We ran r2SCAN+D3(BJ) on a freestanding sheet of bismuth telluroiodide (BiTeI) (P6_3mc) (4-layer stack) (remark: doubtful) and found that its electron affinity is 3.87 eV.
When a neutral Se-on-S antisite (site 1 of 2) in Cd5S2SeTe2 (Cm) (30-atom cell) is calculated with DFT (r2SCAN), the theoretical widest gap near the Fermi level is 0.470 eV and the theoretical gap between filled and empty levels is 0.470 eV.